First-principles data

the aqueous cleavage of the Si-O bond of SiF3-OZr(OH)3 (a cluster model of a silicate of Zr) by HF with H3O⁺, 3 further explicit waters, etchant at 1 mol/L, its parts already together, associative path | ωB97M-V/C-PCM//B3LYP-D4 (remark: this method missed its lab check; the change with temperature is unreliable; the metal has fewer neighbors than in many solids, so may react far more easily than its film; the metal may hold too few waters; forms with a further bridge, which can be much lower, were left out) | lg(k/s⁻¹) per bond from Eyring theory at 80 °C and c(preassociated etchant) = 1 mol/L: 7.5